| Compound | Space group | System | Method | Remark | Seebeck coefficient (1e+18 cm⁻³ doping, 900 K) [μV/K] | Seebeck coefficient (1e+19 cm⁻³ doping, 900 K) [μV/K] | Seebeck coefficient (1e+20 cm⁻³ doping, 900 K) [μV/K] | Seebeck coefficient (1e+21 cm⁻³ doping, 900 K) [μV/K] |
|---|---|---|---|---|---|---|---|---|
| ordered Mg0.5Cd0.5Se | P-4m2 | hole-type charge carriers | r²SCAN + spin-orbit coupling | - | 733 | 535 | 340 | 169 |
| barium fluosilicate | R-3m | hole-type charge carriers | HSE06 + spin-orbit coupling | - | 791 | 592 | 395 | 201 |
| thallous perchlorate | Pnma | hole-type charge carriers | r²SCAN + spin-orbit coupling | - | 786 | 588 | 390 | 198 |
| Na3SmBr6 | R-3 | hole-type charge carriers | HSE06 hybrid DFT | - | 853 | 655 | 457 | 260 |
| BaAsSe2 | C2 | mobile electrons | HSE06 + spin-orbit coupling | - | -614 | -416 | -227 | -80 |
| calcium ferrite-type CaAl2O4 | - | mobile electrons | HSE06 + spin-orbit coupling | - | -640 | -442 | -249 | -96 |
| Hg3O2Cl2 | P21/c | holes | r²SCAN + spin-orbit coupling | The undoped crystal's own electrons and holes change the coefficient by 10 μV/K or more up to 10¹⁹ per cm³ at 600 K and up to 10²⁰ at 900 K, and the second set's often at heavier doping and lower temperature too. Those values, of which some even have their sign reversed, hang on the gap, and on giving electrons and holes the same relaxation time. r2SCAN usually makes a gap too narrow. HSE06 gives these bands a gap of 1.29 eV | -244 | -99 | 368 | 206 |
| Al2WO6 | P42/mnm | electrons | r²SCAN + spin-orbit coupling | - | -666 | -468 | -274 | -107 |